DFT results

short-circuited ZrB2(0001)/Al0.75Y0.25N(0001)/ZrB2(0001) capacitor with a wurtzite film and B-terminated electrodes, 8 cation layers thick, ordered alloy with zigzag minority-cation chains, AlB2-type ZrB2 strained to match the film, abrupt interfaces, single domain | PBEsol with a finer k-mesh on r²SCAN+rVV10 geometries (remark: the same calculation in r2SCAN+rVV10 missed its lab check; the electrode is strained by up to 5.6%; includes any change in the interface's bonding) | electron barrier with polarization pointing away from the electrode minus that with it pointing toward the electrode -0.96 eV
Sn diffusion along the coincidence interface of Rh(111) with O-terminated α-quartz SiO2(0001), matched at 13:4 surface cells, rotated by 13.9°, SiO2 strained by -1.5% and -1.5% | DFT-PBEsol (remark: the same calculation in r2SCAN missed its lab check; an idealized interface; metastable, as the host can rebuild around the defect) | energy of the Sn interstitial/interstitialcy relative to the lowest-energy Sn configuration there 0.97 eV
cubic AuAl2 (purple plague) (Fm-3m, no. 225), suspended (100)-oriented film, 0.5 nm in thickness,, 3 atomic planes thick, aluminum outermost on each side | RPBE on rescaled r²SCAN geometries | electronic density of states at the Fermi energy, N(EF) 0.682 states/(eV atom)
interstitial O near the a-ZrO2/a-Al2O3 interface, depth 4.4 Å in amorphous ZrO2 measured from interface 2, bonds to 2 O and 1 Zr in the +2 charge state and to 3 Zr in the -2 state | DFT-HSE06 (remark: one site in one model; a metastable level; includes a wider rearrangement of the stack; the defect moves or rebonds away from this site; its depth differs with its charge; this method missed its lab check; includes rebonding) | vertical defect level above the valence band edge of amorphous ZrO2, charge state -1 to -2 3.48 eV | E_relax after vertical transition (-1 → -2) 1.89 eV | vertical defect level above the valence band edge of amorphous ZrO2, charge state -2 to -1 0.09 eV | E_relax after vertical transition (-2 → -1) 1.50 eV | mass-weighted structural difference between the equilibrium geometries in charge states -1 and -2 6.1 amu^½ Å